compound & case & method & remark & energy of the transition state less that on the clean surface, both relative to the gas [eV] \\
\hline
the reaction Ir(cod)(Cp)* → Ir(Cp)* + cod* on Ir(111) precovered with 5.6 CO per nm² & 1.61 nm² cell, cod: 1,5-cyclooctadiene & rev-vdW-DF2 & this method missed its lab check on clean surfaces' barriers; the barrier may be too high, as the path starts above the reactants' lowest state; DFT didn't follow the whole path; the clean surface's value is doubtful & 0.30 \\
CH$_{3}$CH$_{2}$OH* → CH$_{2}$CH$_{2}$OH* + H* step on an Ru(0001) slab with 1.9 chd per nm² already adsorbed & 1.59 nm² cell, chd: 1,3-cyclohexadiene & RPBE//rev-vdW-DF2 & the clean surface's cell may differ in width & 0.52 \\
H$_{2}$* dissociation to 2 H* on CoSi(100) (Co/Si termination, 17.9 H/nm² precoverage) & A = 1.17 nm² & rev-vdW-DF2 & this method missed its lab check on clean surfaces' barriers; getting through the layer probably has a higher barrier; it binds differently on the clean surface & 0.28 \\
the reaction Rh(C2H4)2(acac)* + O* → Rh(C2H4)2* + CH3C(O)2CHC(CH3)O* on Rh(211) precovered with 7.9 O per nm² & 1.78 nm² cell, acac: acetylacetonate & RPBE//rev-vdW-DF2 & the barrier may be too high, as the path starts above the reactants' lowest state; only an estimate, as no saddle converged; it binds differently on the clean surface; the clean surface's cell may differ in width; the clean surface's value is doubtful & 4.38 \\
the reaction Mo((CH3)3CN)2(N(CH3)2)2* → Mo((CH3)3CN)2(N(CH3)2)* + N(CH3)2* on Si-terminated tetragonal MoSi2(112) precovered with 2.4 N(CH3)2 per nm² & 1.65 nm² cell & rev-vdW-DF2 & this method missed its lab check on clean surfaces' barriers; the surface itself rearranges; the layer rearranges into a higher form than its reference, and a lower one may exist; the clean surface was searched harder than the layer; it binds differently on the clean surface & 1.51 \\
dissociation of adsorbed SiH$_{3}$CH$_{3}$ into adsorbed SiH$_{2}$CH$_{3}$ and H on the Cl-covered, Si-terminated NiSi$_{2}$(111) surface (9.5 Cl nm⁻²) & A = 1.15 nm² & rev-vdW-DF2 & this method missed its lab check on clean surfaces' barriers; the surface itself rearranges; the layer rearranges into a higher form than its reference, and a lower one may exist; it binds differently on the clean surface & 1.00 \\
N$_{2}$O* dissociation to NO* + N* on CH$_{2}$CHCHCH$_{2}$/Mo(110) with 1.8 CH$_{2}$CHCHCH$_{2}$ species/nm² & A = 1.12 nm² & rev-vdW-DF2 & this method missed its lab check on clean surfaces' barriers; the layer has a lower arrangement that the search missed; the layer rearranges into a higher form than its reference, and a lower one may exist; the clean surface's value is doubtful & -0.03 \\
WOF(ads) → WF(ads) + O(ads) on WSi$_{2}$(112) (tetragonal, Si termination, F precoverage 9.6 nm⁻²) & A = 1.24 nm² & RPBE//rev-vdW-DF2 & the barrier may be too high, as the path starts above the reactants' lowest state; the surface itself rearranges; may include a further rebuilding of the surface & 1.28 \\
TaF$_{5}$(ads) → TaF$_{4}$(ads) + F(ads) on Si-terminated TaSi$_{2}$(10$\bar{1}$2), N(CH$_{3}$)$_{2}$-precovered at 3.9 nm⁻² & A = 1.53 nm² & RPBE//rev-vdW-DF2 & the layer rearranges into a higher form than its reference, and a lower one may exist; it binds differently on the clean surface & 2.38 \\
SiH$_{3}$Cl* scission to SiH$_{2}$Cl* + H* on Si-terminated IrSi (011) (axis convention b < a < c) precovered by 8.9 Cl nm⁻² & A = 1.57 nm² & RPBE//rev-vdW-DF2 & the saddle has no imaginary mode on a rigid slab; DFT didn't follow the whole path & 1.49 \\
the reaction AlH(CH3)2* → Al(CH3)2* + H* on Al/Rh-terminated RhAl(110) precovered with 15.8 Rh per nm² & 1.01 nm² cell & RPBE//rev-vdW-DF2 & the clean surface was searched harder than the layer; the clean surface's value is doubtful; the top lies below the separated reactants or products & -0.53 \\
splitting of surface-bound Si$_{3}$H$_{8}$ into surface-bound SiH$_{3}$SiH$_{2}$SiH$_{2}$ and one hydrogen adatom on the Si termination of C54-TiSi$_{2}$(111) precovered with N(CH$_{3}$)$_{2}$ at an areal density of 3.7 nm⁻² & A = 1.36 nm² & RPBE//rev-vdW-DF2 & the surface itself rearranges; the layer rearranges into a higher form than its reference, and a lower one may exist; it binds differently on the clean surface & 1.52 \\
reaction Co(acac)2* → Co(CH3C(O)CHC(CH2)O)(acac)* + H* on Si-terminated CoSi2(111) precovered with 2.7 acac per nm² & 1.49 nm² cell, acac: acetylacetonate & RPBE//rev-vdW-DF2 & the barrier may be far too high, as the path may not begin at the reactant's lowest pose; the surface itself rearranges; the layer rearranges into a higher form than its reference, and a lower one may exist; the search may have missed a lower arrangement of the layer; it binds differently on the clean surface & 1.83 \\
reaction SiHCl$_{3}$* → SiHCl$_{2}$* + Cl* on Ru/Si-terminated CsCl-type RuSi(110) with 2.1 trimethylenemethane (tmm) per nm² preadsorbed & 0.97 nm² cell, tmm: trimethylenemethane & optB88-vdW//rev-vdW-DF2 & the same calculation in rev-vdW-DF2 missed its lab check on clean surfaces' barriers; the clean surface's value is doubtful & -0.14 \\
Si$_{2}$H$_{6}$* splitting into 2 SiH$_{3}$* on Si-terminated NbSi$_{2}$(10$\bar{1}$2) precovered with 9.1 Cl per nm² & A = 1.53 nm² & r²SCAN+rVV10//rev-vdW-DF2 & the same calculation in rev-vdW-DF2 missed its lab check on clean surfaces' barriers; the layer has a lower arrangement that the search missed; the surface itself rearranges; counts from the reactant's rearranged layer; the top may be too high, as its layer is in a higher form than the reactant's; the search may have missed a lower arrangement of the layer; may include a further rebuilding of the surface; getting through the layer probably has a higher barrier; only an estimate, as no saddle converged; it binds differently on the clean surface; the clean surface's value is doubtful & 2.17 \\
dissociation of adsorbed MoO$_{2}$Cl$_{2}$ into adsorbed MoO$_{2}$Cl and Cl on the Mo-covered, Si-terminated Mo$_{3}$Si(110) surface (17.7 Mo nm⁻²) & A = 1.35 nm² & RPBE//rev-vdW-DF2 & the clean surface's value is doubtful & -4.60 \\
SiH$_{2}$Cl$_{2}$* scission to SiH$_{2}$Cl* + Cl* on Si-terminated PtSi (011) (axis convention b < a < c) precovered by 5.1 F nm⁻² & A = 1.58 nm² & rev-vdW-DF2 & this method missed its lab check on clean surfaces' barriers; it binds differently on the clean surface & 1.36 \\
dissociation of adsorbed AlH(CH$_{3}$)$_{2}$ into adsorbed AlH(CH$_{3}$) and CH$_{3}$ on I-precovered, Al-terminated θ-CuAl$_{2}$(001) (6.8 I/nm²) & A = 1.46 nm² & r²SCAN+rVV10//rev-vdW-DF2 & the same calculation in rev-vdW-DF2 missed its lab check on clean surfaces' barriers; the surface itself rearranges; it binds differently on the clean surface & 1.42 \\
reaction RhCl(CO)2* + H* → Rh(CO)2* + HCl* on Si-terminated MnP-type RhSi(011) (axes b < a < c) precovered with 12.6 H per nm² & A = 1.58 nm² & r²SCAN+rVV10//rev-vdW-DF2 & the same calculation in rev-vdW-DF2 missed its lab check on clean surfaces' barriers & 1.63 \\
SiH$_{3}$Cl(ads) → SiH$_{3}$(ads) + Cl(ads) on acac-precovered (1.9 nm⁻²) Ni/Si-terminated NiSi(111) & 1.54 nm² cell, acac: acetylacetonate & rev-vdW-DF2 & this method missed its lab check on clean surfaces' barriers; the clean surface was searched harder than the layer; getting through the layer probably has a higher barrier; the clean surface's cell may differ in width; it binds differently on the clean surface & -0.43 \\
the reaction Sc(Me-amd)Cp2* → Sc(CH3NC(CH3)NCH2)Cp2* + H* on Al/Sc-terminated Al3Sc(111) precovered with 3.4 C2H5 per nm² & 2.03 nm² cell, Me-amd: N,N'-dimethylacetamidinate & optB88-vdW//rev-vdW-DF2 & the same calculation in rev-vdW-DF2 missed its lab check on clean surfaces' barriers; it binds differently on the clean surface & 0.30 \\
reaction Al(CH3CH(CH2)CH3)3* → Al(CH3CH(CH2)CH3)2* + CH3CH(CH2)CH3* on Al-terminated RuAl(100) precovered with 1.2 dmbd per nm² & 1.61 nm² cell, dmbd: 2,3-dimethylbutadiene & optB88-vdW//rev-vdW-DF2 & the same calculation in rev-vdW-DF2 missed its lab check on clean surfaces' barriers; the clean surface was searched harder than the layer; it binds differently on the clean surface & 0.99 \\